Compound	Case	Functional	Remark	Log10 of an upper bound on the high-pressure rate constant in s⁻¹ (200 °C)	Log10 of an upper bound on the high-pressure rate constant in s⁻¹ (300 °C)	Log10 of an upper bound on the high-pressure rate constant in s⁻¹ (400 °C)
gas-phase reaction InH2(OiPr) → InH(OiPr) + H	-	a collision-limit estimate on ωB97M(2)//PBE0-D3(BJ)	not checked against measurements	-15.8	-10.2	-6.3
gas-phase reaction Cr(CO)5(PEt3) → Cr(CO)4(PEt3) + CO	-	a collision-limit estimate on PBE0-D3(BJ)	not checked against measurements	-2.2	1.5	4.0
gas-phase reaction S(NH2)2 → S(NH2) + NH2	-	a collision-limit estimate on r2SCAN-D4//PBE0-D3(BJ)	not checked against measurements	-6.9	-2.5	0.6
gas-phase reaction SbMe2F → SbMe2 + F	-	a collision-limit estimate on PBE0-D3(BJ)	not checked against measurements	-32.3	-23.8	-17.8
gas-phase reaction AlEt3(OMe2) → AlEt3 + Me2O	-	a collision-limit estimate on PBE0-D3(BJ)	not checked against measurements	9.3	10.8	11.9
gas-phase reaction GeCl2 → GeCl + Cl	-	a collision-limit estimate on PBE0-D3(BJ)	not checked against measurements	-27.8	-20.2	-14.8
the gas-phase reaction SiMeF3 → SiF3 + Me	-	a collision-limit estimate on r2SCAN-D4//PBE0-D3(BJ)	not checked against measurements	-25.4	-17.7	-12.4
gas-phase reaction SiH3(NH2) → SiH3 + NH2	-	a collision-limit estimate on ωB97M(2)//PBE0-D3(BJ)	not checked against measurements	-30.1	-21.7	-15.9
gas-phase reaction Fe(vtms)(CO)4 → Fe(vtms)(CO)3 + CO	vtms: vinyltrimethylsilane	a collision-limit estimate on PBE0-D3(BJ)	not checked against measurements; a ground state's spin is unsure	2.8	5.4	7.2
gas-phase reaction CHCl3 → CCl3 + H	-	a collision-limit estimate on r2SCAN-D4//PBE0-D3(BJ)	not checked against measurements	-23.2	-16.2	-11.2
gas-phase reaction [InCl2(OEt)]2 → 2 InCl2(OEt)	-	a collision-limit estimate on CCSD(T)//PBE0-D3(BJ)	not checked against measurements	-7.0	-2.2	1.2
gas-phase reaction LaCp2(OtBu) → LaCp2 + OtBu	-	a collision-limit estimate on PBE0-D3(BJ)	not checked against measurements	-32.9	-24.0	-17.8